Simulation summary

Within r2SCAN+rVV10, Ba3Sb2Se7 [C2/c, monoclinic] is found to have a ΔE_f of -1.38 eV atom⁻¹.
Within r2SCAN meta-GGA, U3Co3Sb4 [I-43d, cubic] is found to have a ΔE_f of -0.48 eV atom⁻¹.
Sc2Fe2C3 [C2/m, monoclinic] was studied in r2SCAN meta-GGA, where its ΔE_f equals -0.27 eV atom⁻¹.
ScZr2Co [Pnma, orthorhombic] was studied in r2SCAN meta-GGA, where its ΔE_f equals -0.12 eV atom⁻¹.